DFT results

anatase (titanium(IV) oxide), Cr replacing Ti, -1 charge state, electron spin 3/2, approximately tetragonal (D2d) center; DD-PBE0 on HSE06 geometries; net spin on all the Cr atoms 2.76 electrons; net spin on all the O atoms 0.13 electrons; net spin on all the Ti atoms 0.11 electrons